Computed values

formula & space group & system & method & remark & energy of substitution [eV] \\
\hline
Ag$_2$BaSiSTe$_3$ & Cm & Ga replacing Si, 1 out of 4 & PET-OMAD-S (machine-learned potential) & - & -0.25 \\
SiO$_2$ & P1 & Cd replacing Si (site 2 of 4), 1 out of 8 & PET-OMat-S (machine-learned potential) & - & 9.93 \\
Hf$_2$PbBaO$_6$ & Amm2 & Nb replacing Hf, 1 out of 6 & r²SCAN & doubtful & 3.41 \\
TaVO5 & P4/nmm & Ti substituting for V, 1 in 4 & GGA-PBEsol & - & 0.42 \\
Ag4InBi & F-43m & Mg substituting for In, 1 in 4 & GGA-PBEsol & doubtful & -0.39 \\
GaInNb$_4$B$_2$ & P$\bar{6}$m2 & Zn replacing Ga, 1 out of 4 & GGA-PBEsol & - & 0.95 \\
ZnIrYLa & F$\bar{4}$3m & Lu replacing La, 1 out of 8 & HSE & doubtful: it includes the strain energy of another functional's geometry & -0.49 \\
A15 PtNb$_3$ & - & Al replacing Nb, 1 out of 24 & HSE & - & -0.67 \\
PdP$_3$ & Im$\bar{3}$ & Se replacing P, 1 out of 24 & SevenNet-0 (machine-learned potential) & - & 0.38 \\
RuMgBa$_2$O$_6$ & Fm$\bar{3}$m & Os replacing Ru, 1 out of 4 & LDA & not the ground state; doubtful: it includes the strain energy of another functional's geometry & -1.21 \\
ZnRu$_2$La$_5$ & Fmmm & Hf replacing La (3-fold site), 1 out of 20 & GGA-PBEsol & - & 0.54 \\
Zn$_2$Au$_3$Sr & P6/mmm & Sn replacing Zn, 1 out of 12 & rMS-RPBEl & doubtful: it includes the strain energy of another functional's geometry & 0.24 \\
Sn$_2$Hf$_2$S$_5$Se$_3$ & Pm & Sb replacing S (site 2 of 5), 1 out of 10 & r²SCAN+D3(BJ) & - & 3.38 \\
RhSn2 & I4/mcm & Si substituting for Rh, 1 in 8 & MS1 & doubtful: it includes the strain energy of another functional's geometry & 2.68 \\
Sn$_2$Ca & R$\bar{3}$m & In replacing Sn (6-fold site), 1 out of 16 & SevenNet-l3i5 (machine-learned potential) & - & 0.14 \\
L12 SnNi$_3$ & - & Re replacing Sn, 1 out of 8 & r²SCAN+SOC & - & 0.82 \\
wurtzite ZnS & - & Ca replacing Zn, 1 out of 18 & r²SCAN+D3(BJ) & - & -1.77 \\
Pt$_2$SnSSe$_5$ & P3m1 & P replacing S, 1 out of 4 & r²SCAN+D3(BJ)-ATM & - & 0.79 \\
Al$_2$AuZr$_2$ & P4/mbm & Pd replacing Au, 1 out of 8 & SevenNet-0 (machine-learned potential) & - & -0.21 \\
Ni$_3$Ti$_4$ & R$\bar{3}$ & W replacing Ti (site 1 of 3), 1 out of 16 & HSE & - & -0.52 \\
Sn$_3$Pd$_4$La$_2$Ge & C222 & Mg replacing Sn (4-fold site), 1 out of 9 & GGA-PBEsol & - & 0.26 \\
Zn$_5$PdMg$_2$ & I4/mmm & Cu replacing Mg, 1 out of 8 & MACE-MPA-0 (machine-learned potential) & - & 0.27 \\
Ga$_6$Pd$_4$Ca & P$\bar{6}$m2 & Pt replacing Pd (9-fold site), 1 out of 12 & HSE & - & -0.35 \\
pyrite-type SnO$_2$ & Pa$\bar{3}$ & Ca replacing Sn, 1 out of 16 & PET-OMat-S (machine-learned potential) & - & 0.48 \\
rutile GeO2 & P42/mnm & Br substituting for O, 1 in 16 & HSE & - & 7.53 \\
cuprite (Cu$_2$O) & - & Te replacing Cu, 1 out of 16 & SevenNet-l3i5 (machine-learned potential) & - & 0.55 \\
AlGa$_2$In$_2$N$_5$ & Cm & Si replacing N (next to 2 Ga and 2 In), 1 out of 25 & HSE & - & 4.82 \\
trirutile Ta$_2$NiO$_6$ & - & Ca replacing Ta, 1 out of 8 & GGA-PBEsol & - & 4.10 \\
Na2LiAu3 & P63/mmc & Mg substituting for Na, 1 in 12 & r²SCAN & - & 0.12 \\
InS & - & Sn replacing In in a sheet, 1 out of 18 & MACE-MPA-0 (machine-learned potential) & - & 0.41 \\
Mo$_3$V$_4$ & R$\bar{3}$m & Ti replacing vanadium (site 1 of 2), 1 out of 16 & SevenNet-0 (machine-learned potential) & - & -0.04 \\
Rh$_7$Ir$_2$ & P$\bar{3}$1m & Fe replacing Ir, 1 out of 6 & GGA-PBEsol & - & -0.03 \\